Simulation summary

TaC (tantalum carbide) in No. 225 by PBEsol + non-self-consistent spin-orbit coupling on rescaled r2SCAN geometries → Fermi-level density of states D(EF) of the bulk crystal 0.312 states/(eV atom)